| Crystal | Space group | Case | Theory | Remark | Formation enthalpy [eV] |
|---|---|---|---|---|---|
| CoAuAl3 | P3m1 | neutral Al vacancy (11-fold site), 30-atom cell, from the pure elements | PET-MAD-S 1.6 (machine-learned potential) | - | 2.16 |
| ordered Mg0.5Cd0.5S | P3m1, #156 | neutral magnesium-on-cadmium antisite (Mg_Cd), 36-atom cell, from the pure elements | DFT (PBE) | - | -1.61 |
| MoSi6W2 | Fmmm, #69 | neutral hydrogen in an interstitial position (H_i), 27-atom cell, from the pure elements | WC | doubtful: it includes the strain energy of another functional's geometry | 1.22 |
| NbS3TeW | P3m1, #156 | neutral vacant sulfur site (Va_S) (site 3 of 3), 24-atom cell, from the pure elements | PET-OMat-S (machine-learned potential) | doubtful: it includes the strain energy of another functional's geometry | 3.16 |